According to RPA@r²SCAN, AlReSi [I4mm, No. 107] has a formation energy from the elements of -0.47 eV/atom. According to PBEsol, Au2Mn [I4/mmm, No. 139] has a formation energy from the elements of -0.06 eV/atom. According to MACE-MPA-0 (machine-learned potential), Zr3N2S [P63/mmc, No. 194] has a formation energy from the elements of -1.67 eV/atom. At the PET-OMat-S (machine-learned potential) level, Gd2Mn2Si5Ge [Amm2] shows a formation energy from the elements of -0.48 eV/atom. According to PET-OMAD-S (machine-learned potential), AlIn2P2As [P-3m1, No. 164] has a formation energy from the elements of -0.13 eV/atom. According to PBEsol, GaSbTe3 [P21/m, No. 11] has a formation energy from the elements of -0.12 eV/atom. According to OFR2, InCu [C2/m, No. 12] (remark: doubtful: it includes the strain energy of another functional's geometry) has a formation energy from the elements of 0.02 eV/atom. At the HSE06 level, Al3AgPtRu [Amm2, No. 38] shows a formation energy from the elements of -0.54 eV/atom. At the LDA level, GaAuO2 [P63/mmc, No. 194] shows a formation energy from the elements of -1.46 eV/atom. At the PBEsol level, Nb2ZrCN2 [I4mm, No. 107] shows a formation energy from the elements of -1.24 eV/atom. According to PBEsol, Ag5LaF8 [I-4m2, No. 119] has a formation energy from the elements of -1.77 eV/atom. At the r2SCAN level, RhMnBaP2 [I-4m2, No. 119] shows a formation energy from the elements of -0.94 eV/atom.